Simulation summary

With r2SCAN on HSE06 geometries, we obtain for a Cr-for-Al substitution in AlN (charge +1, spin 1, about C3v symmetry, nucleus: Al with 4 N at 1.88 to 1.92 Å, 4.95 Å from the atom with the most spin) a quadrupole coupling constant CQ(²⁷Al) of 3.51 MHz and an atomic spin population (Voronoi partitioning) of 0.000 electrons.